With LAK on r2SCAN geometries, we obtain for an In atom (bonded to 6 O at 2.09 to 2.32 Å) in amorphous In-Zn oxide (In:Zn = 1:1) (defect-free, quenched sample 4) (remark: such values missed their lab check, which had only other elements; a learned potential made the glass) a ¹¹⁵In quadrupolar coupling constant C_Q of -126 MHz.

Calculations on an In atom (with a share of the trapped electrons; neighbours O at 2.07, 2.10, 2.30 and 2.43 Å; nearest metal Ga at 2.80 Å; 1.67 Å from the defect) at an O vacancy (charge 0; the missing O was bonded to 1 In, 1 Ga and 2 Zn; nearest metals Ga at 1.6 Å, In at 1.7 Å, Zn at 2.4 Å, Zn at 2.5 Å and Zn at 3.5 Å) in amorphous In-Ga-Zn-O (In:Ga:Zn = 4:1:1) with LAK on r2SCAN geometries (remark: such values missed their lab check, which had only other elements; a learned potential made the glass) yield a ¹¹⁵In quadrupolar coupling constant C_Q of 286 MHz and a η (EFG) of 0.29.